First-principles data

- BiSbSe2Te, free-standing 2D crystal, bilayer, 0° twist, Se atop Se: HSEsol (remark: doubtful: it includes the strain energy of another functional's geometry) binding energy of the two layers 0.005 J/m²
- ordered In0.5Ga0.5Se, free-standing 2D crystal, two monolayers stacked with a 180° twist, selenium above indium: PBE+D3(BJ) binding energy of the two layers 0.293 J/m²